Relaxed structures from a DFT study of N2H4 adsorbed on Mo(110) precovered with 2.3 acac per nm²

They can include metastable forms and reference structures, such as a clean host or a free molecule. Learned potentials proposed many of the starting structures, and made any amorphous part.

A slab (C20H32Mo100N2O8), relaxed in rev-vdW-DF2 with the first 50 atoms held:
162
Lattice="13.6343 0 0 -4.5448 12.8545 0 0 0 25" pbc="T T F"
Mo 0 0 6
Mo 2.727 0 6
Mo 5.454 0 6
Mo 8.181 0 6
Mo 10.907 0 6
Mo -0.909 2.571 6
Mo 1.818 2.571 6
Mo 4.545 2.571 6
Mo 7.272 2.571 6
Mo 9.998 2.571 6
Mo -1.818 5.142 6
Mo 0.909 5.142 6
Mo 3.636 5.142 6
Mo 6.363 5.142 6
Mo 9.089 5.142 6
Mo -2.727 7.713 6
Mo 0 7.713 6
Mo 2.727 7.713 6
Mo 5.454 7.713 6
Mo 8.181 7.713 6
Mo -3.636 10.284 6
Mo -0.909 10.284 6
Mo 1.818 10.284 6
Mo 4.545 10.284 6
Mo 7.272 10.284 6
Mo 0.909 1.286 8.226
Mo 3.636 1.286 8.226
Mo 6.363 1.286 8.226
Mo 9.089 1.286 8.226
Mo 11.816 1.286 8.226
Mo 0 3.856 8.226
Mo 2.727 3.856 8.226
Mo 5.454 3.856 8.226
Mo 8.181 3.856 8.226
Mo 10.907 3.856 8.226
Mo -0.909 6.427 8.226
Mo 1.818 6.427 8.226
Mo 4.545 6.427 8.226
Mo 7.272 6.427 8.226
Mo 9.999 6.427 8.226
Mo -1.818 8.998 8.226
Mo 0.909 8.998 8.226
Mo 3.636 8.998 8.226
Mo 6.363 8.998 8.226
Mo 9.089 8.998 8.226
Mo -2.727 11.569 8.226
Mo 0 11.569 8.226
Mo 2.727 11.569 8.226
Mo 5.454 11.569 8.226
Mo 8.181 11.569 8.226
Mo 2.724 0.008 10.39
Mo 10.903 0.008 10.449
Mo -0.903 2.569 10.428
Mo 10.02 2.559 10.43
Mo 0.018 7.738 10.422
Mo 2.753 7.726 10.44
Mo 8.214 7.719 10.433
Mo -0.947 10.291 10.428
Mo 7.278 10.259 10.418
Mo 3.615 12.85 10.431
Mo 5.446 0.012 10.496
Mo 1.834 2.581 10.451
Mo 4.575 2.556 10.481
Mo 7.281 2.586 10.459
Mo 3.636 5.118 10.458
Mo -1.819 5.152 10.477
Mo 0.904 5.157 10.468
Mo 6.332 5.16 10.476
Mo 9.088 5.153 10.464
Mo -2.719 7.715 10.464
Mo 5.456 7.69 10.496
Mo 1.796 10.3 10.452
Mo 4.552 10.271 10.459
Mo 9.974 10.295 10.495
Mo 9.08 12.847 10.485
Mo 8.188 3.855 12.504
Mo 0.9 8.987 12.535
Mo 5.379 11.547 12.53
Mo 3.584 1.296 12.645
Mo 9.122 1.301 12.645
Mo -0.048 3.835 12.635
Mo 2.71 3.802 12.573
Mo 10.945 3.816 12.593
Mo 1.767 6.391 12.618
Mo 7.356 6.445 12.644
Mo -1.778 9.042 12.584
Mo 3.53 8.963 12.622
Mo 9.147 9.012 12.632
Mo 8.027 11.486 12.635
Mo 2.782 11.57 12.623
Mo 0.864 1.213 12.669
Mo 6.471 1.313 12.679
Mo 11.815 1.262 12.665
Mo 5.444 3.864 12.729
Mo 4.447 6.376 12.698
Mo 9.986 6.414 12.736
Mo -0.918 6.501 12.709
Mo 6.336 8.923 12.657
Mo -2.681 11.595 12.674
Mo -0.032 11.618 12.703
O 1.43 4.766 14.076
O 12.119 0.006 14.325
O 5.71 2.347 14.343
O 10.456 5.076 14.326
O 5.292 5.373 14.346
O 4.234 7.873 14.272
O 8.89 10.444 14.264
O 2.183 12.688 14.285
C -0.808 5.206 14.483
C 0.537 5.817 14.536
C 13.345 0.639 14.619
C -3.629 12.62 14.609
C 4.392 0.308 14.74
C 4.474 1.765 14.687
H -0.839 4.107 14.734
C -2.088 5.911 14.656
C 6.518 5.972 14.684
C 5.494 8.404 14.659
C -3.577 11.132 14.651
C 0.917 12.156 14.652
C 6.575 7.422 14.763
N 9.028 1.344 14.927
H 8.049 1.504 15.2
H 1.694 0.188 15.254
H 9.558 2.148 15.284
H 7.383 4.112 15.349
H 7.443 7.79 15.321
H -0.999 12.821 15.343
H 4.285 12.284 15.412
H 5.853 12.798 15.36
H 3.676 3.619 15.48
H 4.595 10.142 15.535
H 1.79 10.401 15.544
H 2.148 6.835 15.563
H -2.653 9.451 15.639
N 9.46 0.184 15.718
H 12.336 2.207 15.709
C 7.308 5.161 15.684
C 1.101 6.541 15.739
C -0.423 1.548 15.824
C 3.75 2.555 15.755
H 8.323 5.557 15.815
H 10.303 7.26 15.787
C 5.376 9.409 15.782
C 1.049 11.176 15.799
H 0.466 2.183 15.948
H 2.736 2.166 15.921
C -2.374 6.727 15.892
H 0.53 7.458 15.935
H 6.328 9.943 15.927
C -2.923 10.495 15.852
H 0.094 10.671 15.998
H -1.588 7.471 16.073
H -2.013 11.035 16.146
H 1.061 5.895 16.636
H 13.071 0.948 16.742
H 4.309 2.49 16.708
H 6.79 5.159 16.662
H 5.101 8.911 16.73
H -3.623 10.505 16.709
H 1.376 11.692 16.721
H 11.196 6.064 16.776

A slab (C20H32Mo100N2O8), relaxed in rev-vdW-DF2 with the first 50 atoms held:
162
Lattice="13.6343 0 0 -4.5448 12.8545 0 0 0 25" pbc="T T F"
Mo 0 0 6
Mo 2.727 0 6
Mo 5.454 0 6
Mo 8.181 0 6
Mo 10.907 0 6
Mo -0.909 2.571 6
Mo 1.818 2.571 6
Mo 4.545 2.571 6
Mo 7.272 2.571 6
Mo 9.998 2.571 6
Mo -1.818 5.142 6
Mo 0.909 5.142 6
Mo 3.636 5.142 6
Mo 6.363 5.142 6
Mo 9.089 5.142 6
Mo -2.727 7.713 6
Mo 0 7.713 6
Mo 2.727 7.713 6
Mo 5.454 7.713 6
Mo 8.181 7.713 6
Mo -3.636 10.284 6
Mo -0.909 10.284 6
Mo 1.818 10.284 6
Mo 4.545 10.284 6
Mo 7.272 10.284 6
Mo 0.909 1.286 8.226
Mo 3.636 1.286 8.226
Mo 6.363 1.286 8.226
Mo 9.089 1.286 8.226
Mo 11.816 1.286 8.226
Mo 0 3.856 8.226
Mo 2.727 3.856 8.226
Mo 5.454 3.856 8.226
Mo 8.181 3.856 8.226
Mo 10.907 3.856 8.226
Mo -0.909 6.427 8.226
Mo 1.818 6.427 8.226
Mo 4.545 6.427 8.226
Mo 7.272 6.427 8.226
Mo 9.999 6.427 8.226
Mo -1.818 8.998 8.226
Mo 0.909 8.998 8.226
Mo 3.636 8.998 8.226
Mo 6.363 8.998 8.226
Mo 9.089 8.998 8.226
Mo -2.727 11.569 8.226
Mo 0 11.569 8.226
Mo 2.727 11.569 8.226
Mo 5.454 11.569 8.226
Mo 8.181 11.569 8.226
Mo 0.001 0.002 10.431
Mo 2.71 -0.001 10.425
Mo 8.193 0.013 10.399
Mo 1.818 2.543 10.449
Mo 0.031 7.727 10.419
Mo 2.741 7.72 10.447
Mo 8.182 7.707 10.377
Mo -0.905 10.293 10.417
Mo 7.298 10.283 10.413
Mo 6.335 12.835 10.431
Mo 5.466 0.022 10.489
Mo -0.909 2.58 10.473
Mo 4.541 2.573 10.492
Mo 7.293 2.556 10.473
Mo 10.018 2.581 10.492
Mo 0.904 5.147 10.452
Mo 3.607 5.138 10.457
Mo 6.339 5.134 10.466
Mo 9.09 5.12 10.456
Mo -1.797 5.156 10.463
Mo 5.454 7.71 10.49
Mo 10.91 7.699 10.476
Mo -3.621 10.272 10.469
Mo 1.822 10.298 10.475
Mo 4.551 10.278 10.479
Mo 11.891 1.141 12.624
Mo 0.978 1.2 12.608
Mo -0.02 3.766 12.602
Mo 2.656 3.872 12.615
Mo 5.527 3.933 12.596
Mo 8.168 3.872 12.598
Mo 1.705 6.438 12.643
Mo 4.484 6.424 12.611
Mo 7.371 6.417 12.638
Mo -1.731 9.015 12.599
Mo 0.995 9.006 12.627
Mo 8.148 11.536 12.571
Mo -2.809 11.553 12.622
Mo -0.073 11.576 12.594
Mo 5.419 11.557 12.564
Mo 3.632 1.259 12.705
Mo 6.406 1.269 12.673
Mo 9.112 1.263 12.72
Mo 10.923 3.878 12.667
Mo 9.967 6.445 12.658
Mo -0.915 6.482 12.678
Mo 6.405 8.939 12.688
Mo 3.584 8.969 12.677
Mo 9.049 8.989 12.666
Mo 2.802 11.598 12.703
O 9.497 3.226 14.117
O -2.426 10.257 14.244
O 0.555 10.328 14.225
O 4.941 1.581 14.299
O 12.276 3.429 14.277
O 5.256 5.322 14.305
O -2.183 6.183 14.293
O 4.209 7.851 14.344
C 4.771 0.174 14.52
C -2.053 7.589 14.515
C 10.165 8.145 14.534
C 1.629 12.427 14.539
C 5.495 8.379 14.645
C 10.01 9.602 14.621
C 12.222 2.083 14.673
C 6.494 5.914 14.654
C 6.57 7.374 14.705
C 1.745 10.966 14.656
C 9.586 1.956 14.759
N 2.709 4.503 14.807
N 2.191 5.889 14.799
C 10.95 1.448 14.859
H 0.716 1.864 15.096
H 3.708 4.561 15.088
H 6.825 0.105 15.249
H 2.924 6.53 15.159
H 9.521 7.584 15.236
H 7.43 7.708 15.294
H 11.011 0.499 15.402
H 1.363 5.937 15.404
H 2.19 3.945 15.495
H 7.216 4.078 15.506
H 4.856 10.255 15.496
C -0.269 1.692 15.581
H 9.067 11.271 15.623
H 2.975 0.467 15.687
H 7.654 2.041 15.738
C 7.205 5.149 15.745
H -0.231 7.407 15.671
C -1.223 7.88 15.75
H 2.562 9.318 15.811
C 5.474 9.389 15.769
C 9.37 10.233 15.83
H -0.86 11.697 15.834
C -0.62 12.767 15.75
H 13.309 0.633 15.864
H 8.247 5.482 15.86
H -1.066 8.961 15.864
C 2.251 10.365 15.941
C 8.704 1.816 15.973
H 6.489 9.757 15.963
H 8.484 9.669 16.148
H 8.76 0.782 16.346
H 3.1 10.935 16.34
H -0.299 2.307 16.503
H -1.735 7.483 16.647
H 4.468 0.238 16.658
H 6.681 5.284 16.712
H 5.077 8.941 16.702
H -3.542 10.243 16.67
H 1.434 10.398 16.687
H 9.039 2.49 16.784

A slab (C20H32Mo100N2O8), relaxed in rev-vdW-DF2 with the first 50 atoms held:
162
Lattice="13.6343 0 0 -4.5448 12.8545 0 0 0 25" pbc="T T F"
Mo 0 0 6
Mo 2.727 0 6
Mo 5.454 0 6
Mo 8.181 0 6
Mo 10.907 0 6
Mo -0.909 2.571 6
Mo 1.818 2.571 6
Mo 4.545 2.571 6
Mo 7.272 2.571 6
Mo 9.998 2.571 6
Mo -1.818 5.142 6
Mo 0.909 5.142 6
Mo 3.636 5.142 6
Mo 6.363 5.142 6
Mo 9.089 5.142 6
Mo -2.727 7.713 6
Mo 0 7.713 6
Mo 2.727 7.713 6
Mo 5.454 7.713 6
Mo 8.181 7.713 6
Mo -3.636 10.284 6
Mo -0.909 10.284 6
Mo 1.818 10.284 6
Mo 4.545 10.284 6
Mo 7.272 10.284 6
Mo 0.909 1.286 8.226
Mo 3.636 1.286 8.226
Mo 6.363 1.286 8.226
Mo 9.089 1.286 8.226
Mo 11.816 1.286 8.226
Mo 0 3.856 8.226
Mo 2.727 3.856 8.226
Mo 5.454 3.856 8.226
Mo 8.181 3.856 8.226
Mo 10.907 3.856 8.226
Mo -0.909 6.427 8.226
Mo 1.818 6.427 8.226
Mo 4.545 6.427 8.226
Mo 7.272 6.427 8.226
Mo 9.999 6.427 8.226
Mo -1.818 8.998 8.226
Mo 0.909 8.998 8.226
Mo 3.636 8.998 8.226
Mo 6.363 8.998 8.226
Mo 9.089 8.998 8.226
Mo -2.727 11.569 8.226
Mo 0 11.569 8.226
Mo 2.727 11.569 8.226
Mo 5.454 11.569 8.226
Mo 8.181 11.569 8.226
Mo 8.189 0.01 10.416
Mo -0.887 2.586 10.444
Mo 1.795 2.552 10.433
Mo 7.276 2.596 10.445
Mo -1.818 5.145 10.442
Mo 6.364 5.163 10.425
Mo -0.015 7.701 10.446
Mo 2.751 7.749 10.422
Mo -3.614 10.294 10.426
Mo -0.899 10.27 10.42
Mo 9.064 12.84 10.433
Mo 2.73 0 10.458
Mo 10.895 0.008 10.493
Mo 4.559 2.579 10.451
Mo 10.009 2.562 10.499
Mo 0.923 5.13 10.472
Mo 3.633 5.135 10.48
Mo 9.095 5.115 10.461
Mo 5.451 7.746 10.469
Mo 8.178 7.716 10.491
Mo 10.89 7.71 10.477
Mo 1.823 10.273 10.473
Mo 4.563 10.304 10.467
Mo 7.277 10.275 10.475
Mo 0.934 12.842 10.458
Mo 3.613 1.271 12.515
Mo 6.341 1.206 12.604
Mo 2.714 3.696 12.642
Mo 8.066 3.853 12.607
Mo -0.011 3.954 12.628
Mo 4.461 6.327 12.618
Mo -0.911 6.404 12.576
Mo 7.311 6.396 12.596
Mo 1.801 6.46 12.616
Mo -1.829 8.976 12.648
Mo 0.891 8.967 12.615
Mo -2.775 11.539 12.55
Mo 2.75 11.55 12.645
Mo 5.559 11.603 12.645
Mo 8.213 11.561 12.616
Mo 0.916 1.222 12.688
Mo 9.006 1.255 12.653
Mo 11.948 1.287 12.673
Mo 5.436 3.831 12.68
Mo 10.946 3.794 12.711
Mo 9.95 6.375 12.658
Mo 3.628 8.995 12.675
Mo 6.285 8.96 12.7
Mo 9.101 9.064 12.739
Mo -0.085 11.437 12.654
O 4.92 0.35 14.04
O -2.183 7.325 14.082
O 8.862 2.753 14.207
O 9.915 0.222 14.266
O 4.135 3.724 14.34
O 1.422 4.157 14.298
O 6.844 7.684 14.308
O 2.285 8.974 14.334
C 9.215 7.75 14.499
C 1.54 11.233 14.451
C 1.658 12.706 14.502
C 4.319 5.104 14.596
C 1.681 5.507 14.624
C 3.09 5.951 14.598
C 10.558 8.358 14.565
C 2.661 10.3 14.621
C 11.119 0.823 14.695
C 11.176 2.285 14.749
C 10.091 3.271 14.695
H 9.174 6.643 14.723
C 7.956 8.476 14.67
H 0.517 10.829 14.734
N 1.13 1.47 14.931
H 2.813 0.395 15.127
H 0.923 2.461 15.135
H 3.222 6.868 15.184
H 0.433 0.9 15.416
H 3.016 2.001 15.378
H 12.019 2.637 15.355
H 6.619 1.697 15.545
H -0.263 5.83 15.509
H 7.612 11.936 15.501
N 2.403 1.206 15.614
H 6.201 4.777 15.602
H -1.463 9.295 15.647
C 6.693 0.611 15.713
H 9.086 4.863 15.741
C 0.798 6.023 15.736
H 4.379 9.59 15.69
C 11.737 0.042 15.833
C 5.259 5.325 15.763
C -2.524 9.043 15.796
H 6.739 9.853 15.794
C 3.615 10.378 15.789
H 4.134 11.345 15.822
H 7.75 0.385 15.906
C 9.898 4.141 15.913
H 5.502 6.391 15.875
H 0.933 7.106 15.869
C 7.664 9.271 15.918
H -3.059 9.981 15.991
H 10.818 4.699 16.145
H 8.479 9.964 16.158
H 12.516 0.616 16.355
H 6.094 0.348 16.604
H 6.409 12.68 16.585
H 4.79 4.957 16.695
H 1.051 5.516 16.687
H -2.611 8.386 16.682
H 3.076 10.225 16.742
H 9.627 3.527 16.793
H 7.528 8.583 16.774

A slab (C20H32Mo100N2O8), relaxed in rev-vdW-DF2 with the first 50 atoms held:
162
Lattice="13.6343 0 0 -4.5448 12.8545 0 0 0 25" pbc="T T F"
Mo 0 0 6
Mo 2.727 0 6
Mo 5.454 0 6
Mo 8.181 0 6
Mo 10.907 0 6
Mo -0.909 2.571 6
Mo 1.818 2.571 6
Mo 4.545 2.571 6
Mo 7.272 2.571 6
Mo 9.998 2.571 6
Mo -1.818 5.142 6
Mo 0.909 5.142 6
Mo 3.636 5.142 6
Mo 6.363 5.142 6
Mo 9.089 5.142 6
Mo -2.727 7.713 6
Mo 0 7.713 6
Mo 2.727 7.713 6
Mo 5.454 7.713 6
Mo 8.181 7.713 6
Mo -3.636 10.284 6
Mo -0.909 10.284 6
Mo 1.818 10.284 6
Mo 4.545 10.284 6
Mo 7.272 10.284 6
Mo 0.909 1.286 8.226
Mo 3.636 1.286 8.226
Mo 6.363 1.286 8.226
Mo 9.089 1.286 8.226
Mo 11.816 1.286 8.226
Mo 0 3.856 8.226
Mo 2.727 3.856 8.226
Mo 5.454 3.856 8.226
Mo 8.181 3.856 8.226
Mo 10.907 3.856 8.226
Mo -0.909 6.427 8.226
Mo 1.818 6.427 8.226
Mo 4.545 6.427 8.226
Mo 7.272 6.427 8.226
Mo 9.999 6.427 8.226
Mo -1.818 8.998 8.226
Mo 0.909 8.998 8.226
Mo 3.636 8.998 8.226
Mo 6.363 8.998 8.226
Mo 9.089 8.998 8.226
Mo -2.727 11.569 8.226
Mo 0 11.569 8.226
Mo 2.727 11.569 8.226
Mo 5.454 11.569 8.226
Mo 8.181 11.569 8.226
Mo 8.19 0.01 10.416
Mo -0.887 2.586 10.444
Mo 1.796 2.552 10.433
Mo 7.276 2.595 10.445
Mo -1.819 5.144 10.444
Mo 6.363 5.163 10.424
Mo -0.015 7.701 10.446
Mo 2.751 7.749 10.422
Mo -3.614 10.293 10.427
Mo -0.899 10.27 10.42
Mo 9.065 12.839 10.432
Mo 2.73 0 10.458
Mo 10.895 0.007 10.492
Mo 4.559 2.579 10.451
Mo 10.009 2.562 10.497
Mo 0.923 5.13 10.472
Mo 3.633 5.135 10.48
Mo 9.095 5.114 10.461
Mo 5.451 7.746 10.469
Mo 8.178 7.716 10.491
Mo 10.889 7.71 10.477
Mo 1.823 10.273 10.473
Mo 4.562 10.304 10.467
Mo 7.278 10.274 10.475
Mo 0.935 12.842 10.457
Mo 3.616 1.271 12.515
Mo 6.344 1.208 12.604
Mo 2.714 3.695 12.642
Mo 8.066 3.86 12.602
Mo -0.013 3.954 12.628
Mo 4.461 6.327 12.618
Mo -0.911 6.404 12.577
Mo 7.31 6.397 12.597
Mo 1.8 6.46 12.615
Mo -1.83 8.976 12.648
Mo 0.891 8.967 12.615
Mo -2.775 11.539 12.55
Mo 2.751 11.552 12.645
Mo 5.559 11.604 12.643
Mo 8.214 11.561 12.617
Mo 0.919 1.221 12.687
Mo 9.008 1.254 12.656
Mo 11.951 1.284 12.67
Mo 5.437 3.832 12.681
Mo 10.949 3.79 12.717
Mo 9.951 6.374 12.659
Mo 3.628 8.995 12.674
Mo 6.284 8.96 12.7
Mo 9.101 9.063 12.74
Mo -0.085 11.437 12.654
O 4.921 0.351 14.041
O -2.185 7.323 14.082
O 8.9 2.767 14.19
O 9.914 0.217 14.27
O 4.134 3.725 14.341
O 1.421 4.156 14.296
O 6.843 7.682 14.307
O 2.284 8.975 14.333
C 9.214 7.747 14.499
C 1.54 11.233 14.45
C 1.66 12.706 14.5
C 4.317 5.105 14.597
C 1.678 5.506 14.623
C 3.087 5.951 14.598
C 10.556 8.356 14.565
C 2.661 10.3 14.621
C 11.125 0.807 14.694
C 10.126 3.266 14.707
H 9.174 6.639 14.723
C 7.955 8.473 14.672
H 0.517 10.831 14.735
C 11.195 2.266 14.763
N 1.131 1.472 14.93
H 2.809 0.389 15.129
H 0.932 2.466 15.129
H 3.218 6.868 15.185
H 0.429 0.91 15.416
H 3.018 1.994 15.383
H 12.044 2.608 15.367
H 6.621 1.698 15.542
H -0.267 5.827 15.507
H 7.642 11.912 15.454
N 2.401 1.201 15.616
H 6.198 4.781 15.606
H -1.464 9.29 15.649
C 6.699 0.611 15.71
H 9.123 4.862 15.747
C 0.794 6.021 15.735
H 4.376 9.588 15.691
C 11.754 0.004 15.811
C 5.255 5.328 15.765
C -2.525 9.039 15.797
H 6.738 9.843 15.805
C 3.614 10.377 15.79
H 4.133 11.343 15.824
H 7.757 0.388 15.898
C 9.927 4.134 15.925
H 5.497 6.393 15.876
H 0.929 7.103 15.87
C 7.662 9.26 15.925
H -3.06 9.978 15.992
H 10.849 4.686 16.164
H 8.478 9.949 16.173
H 12.526 0.572 16.349
H 6.103 0.347 16.604
H 6.429 12.611 16.556
H 4.786 4.96 16.696
H 1.046 5.512 16.686
H -2.613 8.382 16.682
H 3.073 10.224 16.742
H 9.645 3.522 16.802
H 7.525 8.564 16.775

A slab (C20H32Mo100N2O8), relaxed in rev-vdW-DF2 with the first 50 atoms held:
162
Lattice="13.6343 0 0 -4.5448 12.8545 0 0 0 25" pbc="T T F"
Mo 0 0 6
Mo 2.727 0 6
Mo 5.454 0 6
Mo 8.181 0 6
Mo 10.907 0 6
Mo -0.909 2.571 6
Mo 1.818 2.571 6
Mo 4.545 2.571 6
Mo 7.272 2.571 6
Mo 9.998 2.571 6
Mo -1.818 5.142 6
Mo 0.909 5.142 6
Mo 3.636 5.142 6
Mo 6.363 5.142 6
Mo 9.089 5.142 6
Mo -2.727 7.713 6
Mo 0 7.713 6
Mo 2.727 7.713 6
Mo 5.454 7.713 6
Mo 8.181 7.713 6
Mo -3.636 10.284 6
Mo -0.909 10.284 6
Mo 1.818 10.284 6
Mo 4.545 10.284 6
Mo 7.272 10.284 6
Mo 0.909 1.286 8.226
Mo 3.636 1.286 8.226
Mo 6.363 1.286 8.226
Mo 9.089 1.286 8.226
Mo 11.816 1.286 8.226
Mo 0 3.856 8.226
Mo 2.727 3.856 8.226
Mo 5.454 3.856 8.226
Mo 8.181 3.856 8.226
Mo 10.907 3.856 8.226
Mo -0.909 6.427 8.226
Mo 1.818 6.427 8.226
Mo 4.545 6.427 8.226
Mo 7.272 6.427 8.226
Mo 9.999 6.427 8.226
Mo -1.818 8.998 8.226
Mo 0.909 8.998 8.226
Mo 3.636 8.998 8.226
Mo 6.363 8.998 8.226
Mo 9.089 8.998 8.226
Mo -2.727 11.569 8.226
Mo 0 11.569 8.226
Mo 2.727 11.569 8.226
Mo 5.454 11.569 8.226
Mo 8.181 11.569 8.226
Mo 10.906 0.005 10.445
Mo -0.9 2.566 10.449
Mo 1.844 2.58 10.447
Mo 10.008 2.581 10.408
Mo 0.018 7.733 10.415
Mo 2.746 7.717 10.437
Mo 8.185 7.738 10.417
Mo 10.901 7.71 10.44
Mo -0.943 10.285 10.415
Mo 1.791 10.29 10.431
Mo 7.251 10.266 10.449
Mo 3.633 12.838 10.445
Mo -1.815 12.852 10.386
Mo 5.457 0.013 10.483
Mo 4.575 2.559 10.476
Mo 7.28 2.587 10.457
Mo -1.799 5.124 10.484
Mo 0.907 5.136 10.494
Mo 3.636 5.126 10.465
Mo 9.092 5.141 10.456
Mo 6.341 5.153 10.491
Mo 5.456 7.683 10.488
Mo 4.542 10.26 10.456
Mo 9.963 10.297 10.495
Mo -4.541 12.842 10.479
Mo 0.921 8.991 12.54
Mo 3.602 1.289 12.646
Mo 9.142 1.342 12.601
Mo 11.798 1.266 12.571
Mo 2.71 3.802 12.613
Mo 8.288 3.871 12.564
Mo 10.964 3.915 12.645
Mo 9.976 6.501 12.589
Mo -1.774 9.008 12.572
Mo 3.541 9.018 12.581
Mo 2.743 11.578 12.617
Mo 5.421 11.557 12.629
Mo 0.924 1.214 12.665
Mo 6.496 1.338 12.667
Mo 0.025 3.782 12.7
Mo 5.446 3.865 12.713
Mo 1.772 6.448 12.668
Mo 4.471 6.371 12.704
Mo 7.408 6.435 12.654
Mo -0.958 6.548 12.655
Mo 6.332 8.932 12.724
Mo 9.13 9.033 12.65
Mo 8.045 11.525 12.663
Mo -2.666 11.567 12.666
Mo -0.003 11.611 12.673
O 4.535 7.956 14.118
O 12.318 0.153 14.297
O 5.702 2.334 14.319
O -1.306 4.29 14.289
O 1.465 4.251 14.251
O 5.345 5.359 14.336
O 8.932 10.482 14.273
O 2.307 12.724 14.325
C 4.461 0.232 14.645
C -0.059 0.71 14.646
C 1.05 12.133 14.607
C 4.496 1.708 14.68
C -1.17 5.637 14.691
C 1.473 5.596 14.71
C 6.606 5.877 14.689
C -3.511 11.124 14.677
C -3.499 12.593 14.692
N 9.29 0.77 14.788
C 0.153 6.201 14.819
C 6.753 7.319 14.8
C 5.736 8.369 14.757
N 5.291 12.266 14.801
H 6.299 12.357 15.045
H 8.295 0.691 15.074
H 1.873 0.118 15.298
H 7.424 3.967 15.318
H 10.396 5.862 15.278
H -0.897 12.705 15.267
H 9.809 1.369 15.441
H 0.156 7.148 15.367
H 7.646 7.618 15.361
H -2.637 9.341 15.52
H 1.95 10.418 15.546
H 4.803 11.703 15.506
H 12.64 2.38 15.641
H 3.446 5.549 15.621
H 3.742 3.465 15.674
C 7.321 5 15.692
C 11.406 6.051 15.684
C -0.187 1.655 15.82
H 4.62 9.838 15.831
C -2.839 10.386 15.809
C 1.159 11.157 15.759
C 3.843 2.389 15.857
H 8.318 5.396 15.923
C 2.42 5.858 15.859
H -2.15 7.12 15.926
H 0.222 10.601 15.898
H 0.734 2.238 15.963
C 5.484 9.178 16.001
H 2.846 1.977 16.06
H 2.441 6.937 16.074
H -1.889 10.858 16.089
H 6.369 9.777 16.263
H 6.732 4.954 16.629
H 11.514 5.466 16.618
H 13.237 1.09 16.749
H -3.498 10.379 16.699
H 1.402 11.686 16.702
H 4.468 2.248 16.76
H 2.081 5.328 16.77
H 5.238 8.525 16.859
